At the ωB97M-V/SMD//B3LYP-D4 level, the reaction intermediate for cleavage of the Cd–S bond in Cd(OH)(H₂O)₂-SH (CdS cluster model) by HF in aqueous solution (3 further explicit waters, etchant at 1 mol/L, a path on which the metal first binds the new group; at this point: with the bond whole and a new group other than water on the metal) shows a Cd-S WBO (bond to leaving group) of 0.46, an IAO partial charge of the central Cd of 1.47 e, an IAO-derived partial atomic charge on the S being displaced of -0.79 e and a new-bond Cd–F Wiberg index of 0.11.